Calculated properties

HSE gives CdI2-type magnesium iodide a calculated minimum vertical gap between the valence and conduction bands of 4.74 eV and a calculated band-gap energy (incl. SOC) of 4.09 eV.
HSE gives Cu2Sc2O5 [Pna21] a calculated minimum vertical gap between the valence and conduction bands of 3.54 eV, a crystal density of 4.88 g/cm^3 and an energy relative to competing phases of 16 meV per atom.
HSE predicts that Ca4N2BrF [R-3m] has a calculated minimum vertical gap between the valence and conduction bands of 3.23 eV.
r2SCAN+U predicts that rhombohedral barium manganese fluoride (BaMnF6) [R-3m] has a calculated minimum vertical gap between the valence and conduction bands of 3.70 eV.
HSE gives rhombohedral ordered GeTe0.5Se0.5 [R-3m] a calculated minimum vertical gap between the valence and conduction bands of 0.48 eV.
HSE gives monoclinic strontium iron aluminum oxide (Sr2FeAl3O8) [P2_1] a calculated minimum vertical gap between the valence and conduction bands of 4.81 eV.
HSE gives monoclinic yttrium copper telluride (YCuTe2) [P2/m] a calculated minimum vertical gap between the valence and conduction bands of 1.21 eV.
HSE gives matlockite-type barium chloride fluoride a calculated minimum vertical gap between the valence and conduction bands of 6.83 eV and a calculated band-gap energy (incl. SOC) of 6.78 eV.